{"compound": "orthorhombic MgZrNi", "space_group": "Cmcm", "method": "r2SCAN meta-GGA", "Im ε_inter at ħω = 3 eV": 13, "Im ε_inter at ħω = 5 eV": 6.7}
{"compound": "orthorhombic LaPd6Cu6", "space_group": "Immm", "method": "r2SCAN meta-GGA", "Im ε_inter at ħω = 3 eV": 15, "Im ε_inter at ħω = 5 eV": 5.7}
{"compound": "orthorhombic Nb2Pd8As", "space_group": "Immm", "method": "r2SCAN meta-GGA", "Im ε_inter at ħω = 0.5 eV": 53, "Im ε_inter at ħω = 0.75 eV": 43, "Im ε_inter at ħω = 1 eV": 26, "Im ε_inter at ħω = 1.25 eV": 23, "Im ε_inter at ħω = 1.5 eV": 23, "Im ε_inter at ħω = 2 eV": 34}
{"compound": "trigonal Nb2W3Mo4", "space_group": "P-3m1", "method": "r2SCAN meta-GGA", "Im ε_inter at ħω = 0.5 eV": 93, "Im ε_inter at ħω = 0.75 eV": 38, "Im ε_inter at ħω = 1 eV": 33, "Im ε_inter at ħω = 1.25 eV": 36, "Im ε_inter at ħω = 1.5 eV": 33, "Im ε_inter at ħω = 2 eV": 26}